beta-Ga2O3 (C2/m), Ca on Ga's site, charge +1, spin 1, on the Ga site with 6 O at a mean 2.00 Å, about C1 symmetry, nucleus: Ca with 6 O at 2.16 to 2.31 Å, part of the defect, 2.31 Å from the atom with the most spin
functional: DD-PBE0 on HSE06 geometries
CQ(⁴³Ca): -3.37 MHz
atomic spin population (Voronoi partitioning): -0.002 electrons

4H-SiC (P6₃mc), Fᵢ-Ti_{Si} pair, 4H polytype, charge 0, spin 1/2, on the quasi-cubic site of Si, about Cs symmetry, nucleus: C with 4 Si at 1.88 to 1.90 Å, 5.05 Å from the atom with the most spin
functional: HSE
remark: this charge is never the stable one
isotropic ¹³C hyperfine coupling constant: 11.5 MHz
dipolar part of the ¹³C hyperfine interaction, (A∥ − A_iso)/2: 0.87 MHz
atomic spin population (Voronoi partitioning): 0.009 electrons
local s-channel spin population (PAW-sphere projection): 0.002 electrons
p contribution to the site's PAW-sphere spin magnetisation: 0.004 electrons

reaction H2* → 2 H* on Si-terminated MnP-type RhSi(011) (axes b < a < c) precovered with 8.8 Cl per nm², supercell area of 1.58 nm²
functional: harmonic transition-state theory on optB88-vdW//rev-vdW-DF2
remark: the same calculation in rev-vdW-DF2 missed its lab check on clean surfaces' barriers
decadic logarithm of the forward rate coefficient in s⁻¹ at 200 °C: 12.0
decadic logarithm of the forward rate coefficient in s⁻¹ at 300 °C: 12.2
decadic logarithm of the forward rate coefficient in s⁻¹ at 400 °C: 12.3
base-10 logarithm of the per-site reverse rate constant in s⁻¹ at 300 °C and unit coverages: 7.6
log10 of the probability of reaction per impinging gas molecule at 300 °C, provided the layer does not block it: -2.4

bilayer of SnSSe (Se-Sn-S from the bottom) on SnSSe (S-Sn-Se from the bottom) in AbC AbC stacking, site letters run upward through the stack, cations lowercase and anions uppercase
functional: rev-vdW-DF2
remark: not checked against measurements
Ev vs. top-surface vacuum level: -6.455 eV
conduction band edge with respect to the vacuum level above the slab: -5.703 eV

gaseous nPrCHO, name: butanal
functional: binary-encounter-Bethe (BEB) theory on G0W0 levels//ωB97X-D3(BJ)
remark: this method missed its lab check
peak electron-impact TICS: 12.3 Å²

substitutional Cl on the O site in amorphous In-Zn-O (In:Zn = 1:5), 4-fold O site, pre-defect Zn–O distances 1.94/1.94/2.03/2.14 Å
functional: HSE06 (relaxed in HSE06)
remark: a learned potential made the glass; not checked against measurements; one site in one model; includes a lasting rearrangement of the glass
Fermi level, counted upwards from the conduction band minimum, at which the ion takes two electrons and parts into a neutral O vacancy and a distant ion (charge +1): 1.20 eV

a-InGaZnO₄ (6.9 OH/nm²), band of the rock of CH3 bonded to Sn (the lower in wavenumber of 2 such; 3 modes per cell) at the reacting site before the step O-SnMe3* + H2O → O-SnMe2(OH)* + CH4 (earlier: SnMe4 binds at O-H and loses Me as CH4), 1.2 nm² surface cell
functional: GGA-PBEsol
remark: such values missed their lab check in r2SCAN+rVV10; one small patch, and a learned potential made the glass
intensity-weighted average harmonic wavenumber: 701 1/cm

single Ni atom adsorbed on the Cu(100) surface at a biaxial tensile strain of 3%
functional: RPBE
remark: the same calculation in r2SCAN+rVV10 missed its lab check on metal adatoms
Ead, free-atom reference (negative for exothermic adsorption): -3.003 eV

interstitial F in the subsurface of Si-terminated PtSi(011), cell axes with b < a < c, 1.3 F/nm², most stable site 2.37–4.73 Å below the surface
functional: RPBE on rescaled rev-vdW-DF2 geometries
remark: the same calculation in rev-vdW-DF2 missed its lab check on pure metals
ΔE_abs = E(host + F) + ½ E(H₂, gas) − E(host) − E(HF, gas): 2.37 eV
energy with respect to surface-adsorbed F: 4.02 eV

H interstitial near the o-HfO₂(100)/a-SiO₂ interface, 6.4 Å into the amorphous SiO2 from interface 1, bonded to 1 O at charge +1, bonded to 1 Si at charge -1, Fermi level at the VBM of orthorhombic HfO2, against H2 molecules
functional: r²SCAN
remark: one site in one model; not checked against measurements
E_form(q = +1): -1.60 eV

Pd2Si (P-62m), dissolved Co, rich limits set by the pure elements or spontaneous vacancies, ignoring other compounds
functional: PBEsol on r2SCAN geometries
remark: not checked against measurements; this route is in doubt
Q_int (equilibrium, Pd-rich, from the most stable site): 2.41 eV
Q_int (equilibrium, Si-rich, from the most stable site): 3.54 eV

solid phase of OsF₆, 4 formula units per primitive unit cell of the Pnma molecular crystal
functional: r2SCAN+rVV10//rev-vdW-DF2
remark: the same calculation in rev-vdW-DF2 missed its lab check on differences between like compounds; melting and decomposition are ignored; the crystal's vibrations may need more k-points; the crystal's electronic state is unsure; a free molecule's electronic state is unsure
log10 vapour pressure (Pa) at -125 °C: -4.6
log10 vapour pressure (Pa) at -75 °C: 0.1
log10 vapour pressure (Pa) at -25 °C: 2.8
log10 vapour pressure (Pa) at 25 °C: 4.6
temperature at which the vapour pressure of the solid reaches 1 Torr: 233 K

cubic Y₂O₃ (Ia-3), Hᵢ-Hᵢ pair, charge +1, spin 1/2, about C1 symmetry, nucleus: O with 4 Y at 2.26 to 2.33 Å and 1 H at 2.33 Å, 2.33 Å from the atom with the most spin
functional: PBEsol on HSE06 geometries
remark: this charge is never the stable one
¹⁷O hyperfine coupling (Axx + Ayy + Azz)/3: -18.1 MHz
anisotropic ¹⁷O hyperfine coupling constant b (A∥ = a + 2b): -16.5 MHz
CQ(¹⁷O): -1.42 MHz
atomic spin population (Voronoi partitioning): 0.105 electrons

ferroelectric Pca2_1 Hf₀.₅Zr₀.₅O₂(001) film sandwiched between Ti-terminated TiN(111) electrodes under short-circuit conditions, 8 cation planes thick, ordered alloy, rock-salt TiN strained to fit the film, abrupt single-domain model, polarization counted from cubic fluorite, polarized from bottom to top, with one added H atom between cation planes 6 and 7 from the bottom, one per 79 Å², neutral cell
functional: RPBE on r2SCAN+rVV10 geometries
remark: not checked against measurements; the film became distorted at an interface
added-H formation energy with H₂ at 0 K as reference, no corrections: 0.05 eV

the transition state in the aqueous oxidation of the Si-Si bond of SiH2F-SiH3 (a cluster model of silicon) by H2O2 with HCl, 3 further explicit waters, etchant at 1 mol/L, its parts already together, one-step oxidation; at this point: 3 Si-O bonds form, Si-Si breaks, O-O breaks and 2 H transfers
functional: B3LYP-D4/C-PCM
silicon–silicon separation along the bond to the leaving group: 2.431 Å
imaginary frequency (absolute value): 470 1/cm

Si(100)-(2×1), with one OH and one H on each dimer, and every OH on the same side of the row, Ti atom (bonded to 4 Br, and to O of the surface) of intact adsorbed TiBr4, coverage 0.85 per nm²
functional: HSE06 ΔSCF on r2SCAN+rVV10 geometries
remark: its lab check passed, but had no case like this; the surface is metastable, as it has a lower form; its calibration, in a metal, may not carry over; less sure, as electrons probably drifted into a level that the hole pulls down; less sure for a transition metal in a compound
Ti 2p3/2 binding energy (referenced to the vacuum level of the adsorbate-free surface, calibrated to one measured line): 461.52 eV

the reaction Si3H8* + Br* → SiH3SiH2SiH2* + HBr* on Si-terminated tetragonal WSi2(112) precovered with 6.4 Br per nm², 1.24 nm² cell
functional: optB88-vdW//rev-vdW-DF2
remark: the same calculation in rev-vdW-DF2 missed its lab check on clean surfaces' barriers; the surface itself rearranges; the layer rearranges into a higher form than its reference, and a lower one may exist; the layer has a lower arrangement that the search missed; the barrier may be too high, as the path starts above the reactants' lowest state
Ea relative to separately adsorbed reactants: 2.35 eV

a-Hf₀.₅Zr₀.₅O₂/a-SiO₂ stack, Zr atom (bonded to 6 O at 1.96 to 2.52 Å; 1.8 Å from the defect's centre; 2.3 Å into the amorphous Hf0.5Zr0.5O2 from the interface) at an O vacancy (charge +2; 2.7 Å into the amorphous Hf0.5Zr0.5O2 from the interface) in a stack
functional: HSE06 ΔSCF
remark: atoms' shifts narrowly missed their lab check; one small model of the interface; includes a wider rearrangement of the stack; atoms move off their sites
Zr 3d CLS vs. the same atom with the defect absent: 0.33 eV

the reaction SiHCl3* → SiCl3* + H* on Si-terminated tetragonal MoSi2(112) precovered with 5.6 I per nm², 1.24 nm² cell
functional: harmonic transition-state theory on r2SCAN+rVV10//rev-vdW-DF2
remark: the same calculation in rev-vdW-DF2 missed its lab check on clean surfaces' barriers; the surface itself rearranges; the barrier may be too high, as the path starts above the reactants' lowest state; the layer rearranges into a higher form than its reference, and a lower one may exist; the search may have missed a lower arrangement of the layer; may be too fast, as any rise to the separated fragments isn't counted
decadic logarithm of the forward rate coefficient in s⁻¹ at 200 °C: -12.5
decadic logarithm of the forward rate coefficient in s⁻¹ at 300 °C: -8.2
decadic logarithm of the forward rate coefficient in s⁻¹ at 400 °C: -5.1

InAlP2 (P-4m2), Bi on P's site
functional: DD-RSH-CAM
remark: not converged with the cell's size; spin-orbit coupling matters here, and is left out
E(0/+) - E_VBM: 0.31 eV
E_CBM - E(0/+): 2.06 eV

Ni2Al3 (P-3m1), Na migration by the vacancy mechanism, on Ni's site, paired with a vacancy of Ni
functional: RPBE on r2SCAN geometries
remark: not checked against measurements; the host rearranges differently round the pair and the lone vacancy; in the lowest pair an atom of Al has filled the Ni vacancy and left its own site empty
solute–vacancy binding energy (positive = attractive): 1.20 eV

O-deficient orthorhombic Pca2_1 Hf₀.₅Zr₀.₅O₂ with uncompensated vacancies on 3.12% of the O sites, biaxially strained (+2%) (111) film, single Hf₁₆Zr₁₆O₆₂ SQS, coherent polarization reversal, O-crossing path through Pbcm (cation planes traversed)
functional: DFT-LDA
remark: the same calculation in r2SCAN+rVV10 missed its lab check; real films switch at far lower fields
Ec,int from the path's maximum slope, forward direction: 15.8 MV/cm
backward-switching intrinsic Ec, from the steepest gradient of the energy–polarization path: 16.3 MV/cm

initially bare Ru(10-10), after adsorbing 6.5 N per nm², 0.92 nm² cell
functional: r2SCAN+rVV10
remark: from a provisional projection; r2SCAN+rVV10's magnetism here may be an artefact
ICOHP(N-Ru), mean for added N bonded to 3 Ru: -4.93 eV
mean N-Ru bond order (ICOBI) for added N bonded to 3 Ru: 0.75

decomposition of adsorbed Ni(CH₃N(CH₃)CH₂CHN(CH₃)CH₃) to an adsorbed Ni atom and adsorbed CH₃N(CH₃)CH₂CHN(CH₃)CH₃ on the Al-terminated (100) surface of NiAl
functional: optB88-vdW//rev-vdW-DF2
remark: the same calculation in rev-vdW-DF2 missed its lab check
energy barrier for the surface reaction from the adsorbed initial state: 1.18 eV